First-principles data

ωB97X-D3(BJ) gives gaseous BMe3(SMe2)⁺ (doublet, cation of: (dimethyl sulfide)trimethylboron) a maximum C-B-S angle of 116 degrees.